First-principles data

orthorhombic CrSi2O5 [Imma, No. 74] / r2SCAN+U / largest atomic moment 2.95 μB / magnetisation 0.00 T / lead of parallel spins over the best other order -160 meV per magnetic atom
trigonal Ca2EuO3 [P-3m1, No. 164] / r2SCAN / density 5.32 g/cm³ / energy above competing phases 29 meV/atom / cohesive energy 5.61 eV/atom / states at Fermi level 0.22 per eV per atom